| crystal | space group | functional | remark | bulk modulus [GPa] |
|---|---|---|---|---|
| In4Se3S | Pm | MACE-MPA-0+D3(BJ) (machine-learned potential) | - | 30 |
| triclinic Mo$_2$ZrHfO$_{10}$ | P$\bar{1}$ | DFT-PBEsol | doubtful: it relaxed to a cell whose proportions differ from the given one's by over 8% | 38 |
| orthorhombic In$_2$YN$_3$ | Immm | DFT-r2SCAN | - | 175 |
| Al3In2As2Sb3 | Cm | PET-MAD-S 1.6+D3(BJ) (machine-learned potential) | - | 54 |
| Cd2SiGeP4 | I-4 | SevenNet-0 (machine-learned potential) | - | 63 |
| MnFe5CoGe | Pm | MACE-MPA-0 (machine-learned potential) | - | 169 |
| rhombohedral AlCu$_4$Pt$_3$ | R3m | EAM (force field) | - | 156 |
| cubic GaAl$_3$Ru$_4$Mn$_4$Nb$_4$ | P$\bar{4}$3m | MACE-MPA-0 (machine-learned potential) | - | 208 |
| ScFeAl2 | P4/mmm | PET-OMat-S (machine-learned potential) | doubtful: it relaxed to a cell whose proportions differ from the given one's by over 8% | 102 |
| Al2S2Te | C2/m | rev-vdW-DF2 | - | 30 |
| monoclinic Sc$_2$LuRb$_3$Po$_6$ | C2/m | DFT-HSE06 | - | 27 |
| VMo | P4/nmm | MACE-MPA-0 (machine-learned potential) | - | 257 |
| tetragonal ZnNb$_2$Hf$_2$ | I4/mmm | PET-OMAD-S (machine-learned potential) | - | 115 |
| monoclinic Ni$_2$Co$_5$ | C2/m | EAM (force field) | - | 220 |
| trigonal ZnPt$_6$La$_2$ | P$\bar{3}$m1 | PET-OMAD-S (machine-learned potential) | - | 147 |
| orthorhombic CrZrNb$_2$ | Cmmm | DFT-PBEsol | - | 156 |
| tetragonal NbZr$_2$Si$_2$ | P4/mbm | DFT-r2SCAN | - | 159 |
| orthorhombic Ni$_3$Fe$_5$B$_4$ | Amm2 | MACE-MPA-0 (machine-learned potential) | - | 224 |
| hexagonal MoScC$_2$ | P6$_3$/mmc | DFT-PBEsol | - | 258 |
| tetragonal Au$_2$Mg$_4$Ca | P4$_2$/mnm | PET-MAD-S 1.6 (machine-learned potential) | - | 58 |
| triclinic Ir$_8$Nb$_3$Ta | P1 | PET-OMat-S (machine-learned potential) | - | 276 |
| orthorhombic Mo$_3$NbTi$_2$ | Amm2 | PET-OMat-S (machine-learned potential) | - | 181 |
| orthorhombic CoNb$_2$Si$_2$ | Immm | DFT-r2SCAN | - | 222 |
| Fe5MnCoNi5 | Cm | MEAM (force field) | - | 178 |